First-principles data

Calculations on the γ′-Cu3Al(100)/cubic GaN(110) interface with r2SCAN+rVV10 yield a shortest film–substrate distance of 1.87 Å and an interface dipole barrier of 0.10 eV.

Calculations on Hf2Cu on a ZnO(000-1) substrate with DFT-r2SCAN yield an interfacial energy of -4.23 J/m^2.

Calculations on amorphous Y2Zn2O5 on 4H-SiC with DFT-r2SCAN (remark: a learned potential made the glass) yield a dielectric layer mass density of 5.144 g/cm³ and an optical permittivity of the dielectric of 3.824.

With r2SCAN+rVV10 with HSE06 band edges, we obtain for F-43m GaAs(110) on Fm-3m K2O(111) a VBO (film − the substrate) of -0.47 eV and a CBO (film − the substrate) of -2.38 eV.